- Ag4PbMg2SnS8 [P-4]: r2SCAN+rVV10 mass density 4.61 g/cm³, decomposition energy (negative if stable) 80 meV atom⁻¹, cohesive energy 3.55 eV atom⁻¹
- CaPdSn2O6 [Cmmm]: r2SCAN+rVV10 magnetization M 0.00 μB/atom